optB88-vdW//rev-vdW-DF2 predicts that SiClOCH(CH3)2(ads) → CH3CH(CH3)O(ads) + SiCl(ads) on mixed-terminated (Si/Ti) Ti5Si3(0001) (remark: not checked against measurements; the program warned about an electronic state) has an energy change of the surface reaction, each species adsorbed on its own of -0.59 eV. HSE06 predicts that a complex of a vacant O site and a F-for-O substitution (VO–FO) in alpha-quartz O2Si (space group P3_221, #154) (net spin 1 μB at charge 0 and 0 μB at charge -1, in a metastable form at charge -1) has an acceptor ionization energy (0/-1) of 6.16 eV and an acceptor level (0/-1) below E_c of 1.66 eV. HSE06 at r2SCAN's lattice predicts that a complex of the H interstitial and a N-for-O substitution (H_i–N_O) in rutile O2Sn (charge 0, Cs symmetry, local vibrational mode: the highest of 4, mainly a stretch of N-H) has a harmonic wavenumber ν̃ of 3419 cm⁻¹. rev-vdW-DF2 predicts that Al(acac)Cl2 adsorbed on Al-terminated Ni2Al3(10-11) (acac: acetylacetonate) has a change in zero-point energy upon adsorption of -0.04 eV, a Bader charge on the adsorbate (net) of -2.32 e, a ΔΦ_ads at an area of 1.93 nm² per adsorbate of 0.27 eV and a highest harmonic vibrational frequency of the adsorbate of 3054 cm⁻¹. HSE06 on r2SCAN geometries predicts that V on Al's site at the threading screw (c-type) dislocation in AlN (space group P63mc) (Burgers vector [0001], line along [0001], lowest core structure found, one defect per 10.0 Å of line) (remark: the same calculation in r2SCAN missed its lab check in Si) has a defect–dislocation binding energy for q = 0, positive for attraction of 1.37 eV, a defect–dislocation binding energy for q = +2, positive for attraction of 2.05 eV, a defect–dislocation binding energy for q = +1, positive for attraction of 1.46 eV and a defect–dislocation binding energy for q = -1, positive for attraction of 3.01 eV. ωB97M-V//ωB97X-D3(BJ) gives the reactant-side complex (gas-phase protolysis, AlCl2F + HF → AlClF2 + HCl) (singlet) (remark: not checked against measurements) a 298 K enthalpy referenced to the isolated reactants of -60.5 kJ mol⁻¹. rev-vdW-DF2 gives Co(tmeda)Cl2* + SiH3* → Co(tmeda)Cl* + SiH3Cl* over Co/Si-terminated CoSi2(110) (tmeda: tetramethylethylenediamine) (remark: this method missed its lab check; only an estimate, as no saddle converged; further bonds break past the saddle) an activation energy E_a (reference: reactants adsorbed separately) of 0.68 eV. optB88-vdW on rev-vdW-DF2 geometries gives an ordered monolayer of the phosphonic acid C4H11O3P (R-PO(OH)2 → RPO3H* + H*, R = butyl, H* on a surface anion) on bare tetragonal SrTiO3(001), TiO2-ended (4.95 molecules per nm², 3 per cell) (remark: this kind of calculation missed its lab check; such changes were mostly too negative; a proton has passed between the heads, so the equation gives their average form) a work function shift ΔΦ on coating (vacuum-level step, excluding band bending) of -0.82 eV. G0W0@ωB97X-D3(BJ)//ωB97X-D3(BJ) gives gaseous RhCp(CO)(PMe3) (name: carbonyl(cyclopentadienyl)(trimethylphosphine)rhodium) (remark: not checked against measurements) an E_B of occupied level 13 (numbered from the HOMO, degenerate levels grouped) of 14.3 eV, an E_B of occupied level 14 (numbered from the HOMO, degenerate levels grouped) of 14.5 eV, an E_B of occupied level 15 (numbered from the HOMO, degenerate levels grouped) of 14.5 eV, an E_B of occupied level 16 (numbered from the HOMO, degenerate levels grouped) of 14.8 eV, an E_B of occupied level 17 (numbered from the HOMO, degenerate levels grouped) of 15.2 eV and an E_B of occupied level 18 (numbered from the HOMO, degenerate levels grouped) of 15.2 eV. r2SCAN-D4//ωB97X-D3(BJ) gives the gas-phase dissociative ionization e⁻ + YCl2(OtBu) → YCl(OtBu)⁺ + Cl + 2 e⁻ (remark: not checked against measurements) a 0 K thermochemical threshold energy of 11.08 eV. HSE06 gives Te on Si's site next to interstitial O in diamond cubic Si (space group Fd-3m) (net spin 1 μB at charge +1 and 0 μB at charge 0) (remark: depends on the cell's size; such values missed their lab check) a spectral width of the emission at T = 0 K (e⁻ capture, initial q = +1) of 0.04 eV and an emission bandwidth at 0 K for hole capture by a center of charge 0 of 0.05 eV. r2SCAN+rVV10//rev-vdW-DF2 gives Ru(PF3)5 adsorbed on CO-precovered Ru(0001) with 5.7 CO per nm² (1.59 nm² cell) (remark: the same calculation in rev-vdW-DF2 missed its lab check on clean surfaces) a binding energy to the surface (negative if bound) of -0.91 eV and a change in adsorption energy relative to the clean surface (positive = weaker binding) of -0.12 eV. ωB97M-V//ωB97X-D3(BJ) gives the gas-phase dissociative ionization e⁻ + Ti(OMe)4(SMe2) → Ti(OMe)4 + Me2S⁺ + 2 e⁻ (remark: not checked against measurements) a 0 K thermochemical threshold energy of 8.88 eV. HSE06 gives a Pd-for-Si substitution (PdSi) in zincblende Si0.5Ge0.5 (space group F-43m, #216) (an ordered alloy, charge -1, spin 1/2, about C1 symmetry) (remark: not the lowest state that a search found; the ground state is unsure; sensitive to the k-mesh) a total spin population on the Ge atoms of 0.50 electrons, a total spin population on the Pd atoms of 0.23 electrons and a total spin population on the Si atoms of 0.27 electrons. harmonic transition-state theory on RPBE//rev-vdW-DF2 predicts that H atom transfer from adsorbed CH3CHCH2 to the Al-terminated NiAl(100) surface, leaving CH3CCH2* has a log10 of the rate constant of the forward reaction in s⁻¹ at 200 °C of 1.6, a log10 of the rate constant of the forward reaction in s⁻¹ at 300 °C of 3.6, a log10 of the rate constant of the forward reaction in s⁻¹ at 400 °C of 5.1, a log10 of the site-normalized backward rate constant in s⁻¹ at unit coverages, 300 °C of 4.3 and a log10 of the probability of reaction per surface impingement from the gas at 300 °C of -5.4. PBE0-D3(BJ)//ωB97X-D3(BJ) predicts that the gas-phase protolysis WO2Cl2 + H2O2 → WO2(OOH)Cl + HCl (remark: the same calculation in ωB97M-V missed its lab check on transition metals' reaction enthalpies) has a Δ_rH(298 K) of 14.3 kJ mol⁻¹. RPBE-D3(0) on r2SCAN+rVV10 geometries gives one CO molecule on free-standing monolayer 1H-MoS2 with a vacancy of one Mo and all its six S neighbours (chemisorbed) (remark: one such state, which may not be the lowest) a max. antiparallel local moment (PAW sphere, absolute value) of 0.37 μB and a magnitude of the largest atomic moment in its PAW sphere of 0.43 μB. PBEsol gives the Ti vacancy on Si/Ti-terminated C54 TiSi2(100) (ideal cut, with a the shortest axis and c the longest) (remark: not checked against measurements; may depend on the cell's size; may not be converged with the cell's size; this ideal face wouldn't be stable in equilibrium) an effective formation energy at 300 °C relative to the stoichiometric bulk crystal of -1.04 eV. r2SCAN+rVV10 gives the reaction Al-O + H2 → Al-H + H-O of one molecule with one Al-O bond in amorphous Al3O3N (at one 1.76 Å bond picked as typical, with the attacked Al bonded to 2 O and 2 N, and the leaving O to 3 Al at angles of 93° and 137° to the bond) (remark: a learned potential made the glass) a ZPE(pre-reaction complex) − ZPE(free molecule) − ZPE(empty glass) of 0.20 eV. r2SCAN+rVV10 gives the reaction Ta-O + CH3OH → Ta-OCH3 + H-O of one molecule with one Ta-O bond in amorphous Ta2O5 (at one 2.11 Å bond picked as typical, with the attacked Ta bonded to 6 O, and the leaving O to 3 Ta at angles of 104° and 127° to the bond) (remark: a learned potential made the glass; other bonds change too; the attacked bond doesn't fully break; includes a lasting rearrangement of the glass) a ZPE of the transition state minus that of the free gas and the empty glass of 0.01 eV and a ZPVE contribution to the reaction energy ΔE_r (w.r.t. the gas-phase reactant and guest-free glass) of 0.11 eV. harmonic transition-state theory on rev-vdW-DF2 predicts that the reaction NiCp(NO)* → Ni(cyclo[CCHCHCHCH])(NO)* + H* on Ni/Si-terminated NiSi(111) precovered with 2.6 Si per nm² (1.16 nm² cell) (remark: this method missed its lab check on clean surfaces' barriers; may be too fast, as any rise to the separated fragments isn't counted) has a log10 of the probability of reaction per surface impingement from the gas at 300 °C of 0.0. rev-vdW-DF2 gives an ordered monolayer of the phosphonic acid C6H7O3P (R-PO(OH)2 → RPO3H* + ½ H2, R = phenyl) on unmodified aluminum (111) (3.63 molecules per nm², 1 per cell) (remark: this kind of calculation missed its lab check) a monolayer thickness (top atom of the uncoated surface to top atom of the molecules, excluding H) of 6.8 Å. HSE06-D3(BJ) on r2SCAN+rVV10 geometries gives one H atom on free-standing pristine monolayer 1H-WS2 (at the transition state for passing through) (remark: bonds of the sheet break open) a total magnetic moment μ_tot (spin contribution) of 1 μB and a calculated Γ-point energy gap E_g in a supercell with 81 sheet atoms of 1.02 eV. HSE06 on r2SCAN+rVV10 geometries gives Be-Ge co-doped h-BN-like AlN (4.17% Be, 4.17% Ge of cation sites), constrained to be planar (stress-free, one quasi-random Al44Be2Ge2N48 cell) (remark: not checked against measurements) a VBM relative to wurtzite, aligned at the anions of 1.13 eV and an E_CBM − E_CBM(wurtzite), aligned at the anions of 0.05 eV.